{"compound": "CaMgAgEu", "space_group": "F-43m, no. 216", "method": "SOGGA", "remark": "not the ground state", "net moment [μB/atom]": 1.80}
{"compound": "LaRu2Si2B", "space_group": "P4/mmm, no. 123", "method": "PET-OMat-S (machine-learned potential)", "remark": "without LO-TO splitting", "top optical phonon [cm-1]": 568}